Within r2SCAN+D3(BJ)-ATM+SOC, Hf1 S2 Te2 Zr1 (Cm) is found to have an electronic DOS in a window of about ±0.2 eV centered on the Fermi energy of 0.083 states/eV per atom. A substitutional Bi impurity at the Se site (Bi_Se) (site 2 of 3) in Hf1 Pt2 S3 Se3 (P3m1) (1 in 12) was studied in HSEsol, where its calculated energy gap between occupied and unoccupied states equals 0.000 eV. A neutral Si vacancy (site 1 of 9) in Ge7Si9 (Cm) (48-atom cell) was studied in DFT-LDA (remark: doubtful: the moment doesn't fit the electron count, so bands are partly filled on this k-mesh), where its net spin magnetisation per cell equals 0.500 Bohr magnetons and its largest local magnetic moment (spin contribution) equals 0.269 Bohr magnetons. Within HSE, Hf2 Rh3 Y1 (P4/mmm) (remark: doubtful: it includes the strain energy of another functional's geometry) is found to have a formation energy per atom of -1.1 eV atom⁻¹.